Computed values

At the DFT-PBEsol level, Cr2Ge4SeTe5 (space group No. 12) shows a DOS near EF (about ±0.4 eV) of 0.321 states/eV per atom, a spin polarization P close to the Fermi level of 82.92 % and a highest spin magnetic moment among all atomic sites of 3.364 μ_B. According to DFT-PBEsol, InCuCo4 (space group No. 216) (noncollinear tetrahedral spin configuration) has a net magnetization of 0.00 μB/atom. According to DFT (LDA), NiSr2H4 (space group No. 139) has a calculated electronic band gap of 0.34 eV. At the SevenNet-0 (machine-learned potential) level, Al4NiY2Ge2 (space group No. 139) shows a VRH shear modulus G of 19.40 GPa, a Young's modulus (Voigt–Reuss–Hill average) of 53.82 GPa, a C11 of 116.6 GPa, a C12 of 71.80 GPa, a C13 of 57.61 GPa and a C33 of 112.6 GPa. At the DFT-PBEsol level, Sn4CuInNi2 (space group No. 164) (cell parameters taken from Ni2PdCuSn4) shows a C33 of 189.3 GPa, a C44 of 65.21 GPa, a Poisson's ratio (Voigt–Reuss–Hill average) of 0.341, a longitudinal sound velocity vl (polycrystalline) of 4.734 km s⁻¹, a transverse wave speed cT in a polycrystalline solid of 2.328 km s⁻¹ and an elastic-constant Debye temperature TD of 298.0 K. At the rVV10 level, NbTaO (space group No. 99) shows a bulk modulus B0 of 218 GPa. At the hybrid DFT (HSE06) level, GaBN2 (space group No. 115) (uniaxial strain ∥ [110]: +2%, transverse dimensions constant) (remark: doubtful: the result may have an error that comes from the set-up or the analysis) shows an average electron effective mass of 0.44 m_0. According to hybrid DFT (HSE06), AlHg2AuS4 (space group No. 121) has a volume per atom of 23.4 Å^3/atom. At the hybrid DFT (HSE06) level, GaIn3As3Sb (space group No. 38) (cell parameters taken from In3GaP3Sb) shows a bulk modulus B0 of 80 GPa. According to DFT (r2SCAN), PdNiSrSi (space group No. 187) has a volumetric mass density of 5.884 g/cc, an average nearest-neighbor distance of 2.597 angstrom, a lattice constant a of 4.143 angstrom, a lattice parameter c of 10.66 angstrom and a closest interatomic contact involving palladium of 2.456 angstrom. At the MACE-MPA-0 (machine-learned potential) level, GaCoMo4S8 (space group No. 216) shows a bulk modulus B0 of 142 GPa. At the HLE16 level, Cs2TeCl2Br4 (space group No. 139) shows a calculated min. direct gap of 2.811 eV.